Calculated properties

Crystal & Symmetry & System & Functional & Remark & Substitution energy E$_{sub}$ [eV] \\
\hline
In$_{3}$RhCa$_{2}$ & R$\bar{3}$m & point defect Zr$_{\mathrm{Ca}}$, site fraction 1/8 & vdW-DF-C09 & doubtful: it includes the strain energy of another functional's geometry & 1.0 \\
CaSr$_{2}$O$_{3}$ & Fddd & point defect Sc$_{\mathrm{Ca}}$, site fraction 1/4 & MACE-MPA-0 (machine-learned potential) & - & -0.6 \\
chalcopyrite cadmium germanium arsenide & - & point defect Bi$_{\mathrm{Cd}}$, site fraction 1/8 & DFT (PBEsol) & doubtful & 1.6 \\
gadolinium aluminate perovskite & - & point defect Ge$_{\mathrm{Al}}$, site fraction 1/8 & DFT (PBEsol) & - & 5.4 \\
gadolinium vanadate (GdVO$_{4}$) & I4$_{1}$/amd & point defect Zr$_{\mathrm{Gd}}$, site fraction 1/6 & DFT (PBEsol) & - & 1.5 \\
silver aluminum disulfide (AgAlS$_{2}$) & P3m1 & point defect Li$_{\mathrm{Ag}}$, site fraction 1/9 & MS1 & doubtful: it includes the strain energy of another functional's geometry & -2.3 \\
Ca$_{3}$SiO & Imma & point defect P$_{\mathrm{Si}}$, site fraction 1/8 & PET-OMAD-S+D3(BJ) (machine-learned potential) & - & -0.9 \\
Sn$_{2}$Mn$_{2}$Cu & P2/c & point defect Sb$_{\mathrm{Sn}}$ (6-fold site), site fraction 1/12 & DFT (PBEsol) & - & -0.1 \\